Simulation summary

FrLiMgPo2 in I-4m2; r2SCAN+rVV10; distance to the next valence band 0.00 eV
CaMgGe in P4/nmm; r2SCAN meta-GGA; distance to the next valence band 0.00 eV
Ba2La2MgTi3O12 in R-3m; r2SCAN meta-GGA; distance to the next valence band 0.02 eV
C15H14F2O3S in P-1; r2SCAN+rVV10; distance to the next valence band 0.07 eV
LaYCl6 in R-3; r2SCAN+rVV10; distance to the next valence band 0.00 eV
RbCaScCl6 in P-31c; r2SCAN+rVV10; distance to the next valence band 0.00 eV
KAgYCl5 in C2/c; r2SCAN+rVV10; distance to the next valence band 0.00 eV
calcium carbonate-IIIb; r2SCAN meta-GGA; distance to the next valence band 0.15 eV
C32H36N8O2Tl2 in P-1; r2SCAN+rVV10; distance to the next valence band 0.00 eV
KScS4 in P4/nbm; r2SCAN meta-GGA; distance to the next valence band 0.96 eV
Rb2Mg3GeP4 in C222; r2SCAN+rVV10; distance to the next valence band 0.14 eV
C6H7N3O in C2/c; r2SCAN+rVV10; distance to the next valence band 0.00 eV
FrBi2F7 in Cmmm; r2SCAN meta-GGA; distance to the next valence band 0.89 eV
LiBSe2 in I-42d; r2SCAN meta-GGA; distance to the next valence band 0.64 eV
Cs2PdF6 in Fm-3m; r2SCAN meta-GGA; distance to the next valence band 0.00 eV
WMoSe3S in P3m1; r2SCAN+rVV10; distance to the next valence band 0.08 eV
C12H14O10 in P-1; r2SCAN+rVV10; distance to the next valence band 0.15 eV
Rb2HgSnTe4 in I-42m; r2SCAN+rVV10; distance to the next valence band 0.00 eV
Rb2K3InPb8 in R-3m; r2SCAN meta-GGA; distance to the next valence band 0.35 eV
Sc2Se2S in Immm; r2SCAN meta-GGA; distance to the next valence band 0.21 eV
ZnScGaO4 in Imma; r2SCAN meta-GGA; distance to the next valence band 0.00 eV
MgGa2O4 in Cm; r2SCAN meta-GGA; distance to the next valence band 0.01 eV
C21H15NS2 in P-1; r2SCAN+rVV10; distance to the next valence band 0.10 eV
Sr6N2Te3 in R-3c; r2SCAN+rVV10; distance to the next valence band 0.30 eV